First-principles data

Task: estimate the LAK on r2SCAN geometries result for an O atom (bonded to 3 Ga; 3.33 Å from the defect) (the higher in coupling of 2 such) at an O vacancy (charge +2; the missing O was bonded to 3 Ga; nearest metals Ga at 1.7 Å, Ga at 2.0 Å, Ga at 2.8 Å, Ga at 3.3 Å and Ga at 3.3 Å) in glassy Ga₂O₃ (remark: such values missed their lab check; a learned potential made the glass; includes a lasting rearrangement of the glass).
Answer: ¹⁷O QCC (C_Q) 6.43 MHz

Q: What does HSE06 on r2SCAN geometries give for an O atom (bonded to 3 In and 1 Ga at 2.02 to 2.16 Å) in a-In-Ga-O (cation ratio In:Ga = 3:1) (melt-quench model no. 8, without defects) (remark: such values missed their lab check; a learned potential made the glass)?
A: The ¹⁷O QCC (C_Q) is -1.21 MHz.